Computed values

second transition structure for Ti-N bond cleavage by H2SO4 in aqueous solution, Ti(OH)3-NHTi(OH)3 cluster for the oxidised surface of a nitride of Ti, 3 further explicit waters, etchant at 1 mol/L, its parts already together, a path on which the metal first binds the new group; at this point: Ti-O forms by ωB97M-V/SMD//B3LYP-D4 -> Ti-O Wiberg bond order (forming bond) 0.11
second transition state for Ti–O bond cleavage by aqueous F⁻ in the TiO2 cluster model Ti(OH)3-OTi(OH)3, 4 further explicit waters, etchant at 1 mol/L, a path on which the metal first binds the new group; at this point: Ti-O breaks by ωB97M-V/SMD//B3LYP-D4 -> bond order (Wiberg) of the Ti–O linkage to the departing fragment 0.08, partial charge on the central Ti from IAO population analysis 1.41 e, IAO charge on the leaving O -0.72 e